Simulation summary

Q: What does r2SCAN+rVV10 give for the (100) face of monoclinic Zr₃FeCu [C2/m, monoclinic] (3.9 Å thick) (remark: doubtful: it includes the strain energy of another functional's geometry)?
A: The E_surf is 2.02 J m-2.

Task: estimate the optB88-vdW result for the (110) face of tetragonal Sc₅Sb₄S [I4/mmm, tetragonal] (11.4 Å thick) (remark: doubtful: it includes the strain energy of another functional's geometry).
Answer: E_surf 0.59 J m-2